Simulation summary

HSE06 gives the (11-20) facet of ordered In0.25Ga0.75P0.25As0.75 (R3m) (6.1 Å slab) a theoretical smallest direct gap of 1.211 eV. HISS predicts that the (001) surface of BiGaO3 (Pcca) (9.9 Å film) has a theoretical smallest direct gap of 3.405 eV.